Simulation summary

PBEsol gives CuORb (space group I4/mmm, No. 139) a lowest optical phonon at the zone centre (negative if imaginary) of 48.70 cm⁻¹, a mean lattice thermal conductivity at 300 K of 1.715 W/(m K), a lattice thermal conductivity across the c axis at 300 K of 1.700 W/(m K), a lattice thermal conductivity along the c axis at 300 K of 1.745 W/(m K) and a mean lattice thermal conductivity at 300 K with a single isotope of each element of 1.719 W/(m K). LDA gives Br₂ISc (space group P6₃/mmc, No. 194) (constrained to the TlBr₂I lattice) (remark: doubtful: the gap is so narrow that the bands may be crossed or inverted) a calculated band gap of 0.03 eV.